Calculated properties

DFT (PBE) predicts that As substituting for Si (next to 4 Si) in SnSi$_2$ (space group I$\bar{4}$m2) (5% As doping) (remark: doubtful) has a M$_{tot}$ per cell of 0.341 μB and a maximum atom-resolved spin moment of 0.016 μB.

DFT (PBEsol) gives a neutral Mg vacancy in MgFeF4 (space group Cmmm) (24-atom cell) a M$_{tot}$ per cell of 18 μB and a maximum atom-resolved spin moment of 3.956 μB.